With DFT (r2SCAN), we obtain for a Ga atom (bonded to 4 O; 3.88 Å from the defect) at an O vacancy holding two H (charge 0; as two H on metals; the missing O was bonded to 2 In and 2 Zn; nearest metals In at 2.0 Å, Zn at 2.2 Å, In at 2.3 Å, Zn at 2.5 Å and Zn at 3.5 Å) in amorphous InGaZnO4 of low density (5.53 g/cm³) (remark: such values missed their lab check; a learned potential made the glass; the sign means little, as η is near 1) a quadrupole coupling C_Q of ⁷¹Ga of -14.4 MHz and a field-gradient asymmetry η of 0.91.